{"compound": "LiAuClI", "space_group": "Pmm2", "method": "LDA", "remark": "doubtful", "orientationally averaged effective hole mass (harmonic average) [m0]": 0.465}
{"compound": "rubidium lead iodide (RbPb2I5)", "space_group": "I4/mcm", "method": "PBEsol+D3", "orientationally averaged effective hole mass (harmonic average) [m0]": 0.826}
{"compound": "CsAuSe", "space_group": "Cmcm", "system": "+0.75% biaxial strain in the (001) plane", "method": "PBEsol", "orientationally averaged effective hole mass (harmonic average) [m0]": 0.767, "strain-induced change in total energy [meV per atom]": 0.280, "⟨σ∥⟩ (tension positive) [GPa]": 0.189}
{"compound": "zinc indium sulfide (ZnIn2S4)", "space_group": "Aem2", "method": "PBEsol", "remark": "doubtful", "orientationally averaged effective hole mass (harmonic average) [m0]": 0.397}
{"compound": "lead cadmium iodide (PbCdI4)", "space_group": "P3m1", "method": "PBE+D3(BJ)", "orientationally averaged effective hole mass (harmonic average) [m0]": 1.001, "Voigt–Reuss–Hill shear modulus [GPa]": 7.34, "isotropic Young's modulus in the Voigt–Reuss–Hill (VRH) scheme [GPa]": 19.02, "elastic stiffness coefficient c11 [GPa]": 31.18, "elastic stiffness coefficient c12 [GPa]": 13.23}
{"compound": "Al4PAs3", "space_group": "Pmm2", "system": "+2.25% biaxial strain in the (001) plane", "method": "r2SCAN+D3(BJ)", "orientationally averaged effective hole mass (harmonic average) [m0]": 0.278}
{"compound": "tungsten molybdenum sulfide (WMoS4)", "space_group": "P-3m1", "method": "PBE", "orientationally averaged effective hole mass (harmonic average) [m0]": 0.758}
{"compound": "BaMg3Al2Nb2O12", "space_group": "I4mm", "method": "PBEsol", "remark": "doubtful", "orientationally averaged effective hole mass (harmonic average) [m0]": 1.217}